DFT results

Formula & Symmetry & Case & Method & Remark & Result \\
\hline
monoclinic HfO2 & P21/c & As_O center, charge +2, spin 1/2, on the O site with 3 Hf at a mean 2.08 Å, about C1 symmetry, nucleus: O with 4 Hf at 2.05 to 2.29 Å, 2.54 Å from the atom with the most spin & HSE06 & this charge is never the stable one & isotropic ¹⁷O hyperfine constant A_iso -15.2 MHz; axial component of the ¹⁷O hyperfine tensor, (A∥ − A_iso)/2 -4.11 MHz; C_Q(¹⁷O) -1.44 MHz; quadrupole asymmetry parameter 0.60; net spin within the atom's Voronoi cell 0.029 electrons; l = 0 projected spin population in the atom's PAW sphere 0.002 electrons \\
α-quartz SiO2 & P3221 & Cr_Si center, charge +1, spin 1/2, about C2 symmetry, nucleus: O with 2 Si at 1.60 to 1.62 Å, 3.54 Å from the atom with the most spin, mean of 2 alike & HSE06 & - & isotropic ¹⁷O hyperfine constant A_iso -1.38 MHz; axial component of the ¹⁷O hyperfine tensor, (A∥ − A_iso)/2 -0.48 MHz; C_Q(¹⁷O) -5.35 MHz; quadrupole asymmetry parameter 0.26; net spin within the atom's Voronoi cell 0.001 electrons; p-projected spin magnetization within the atom's PAW sphere 0.001 electrons \\
sapphire (Al2O3) & - & N_i center, charge +2, spin 1/2, about C1 symmetry, nucleus: O with 1 N at 1.37 Å and 3 Al at 1.97 to 2.15 Å, 1.37 Å from the atom with the most spin & PBEsol on HSE06 geometries & a lower, rearranged state exists & isotropic ¹⁷O hyperfine constant A_iso -4.92 MHz; axial component of the ¹⁷O hyperfine tensor, (A∥ − A_iso)/2 -15.0 MHz; C_Q(¹⁷O) -11.5 MHz; net spin within the atom's Voronoi cell 0.079 electrons \\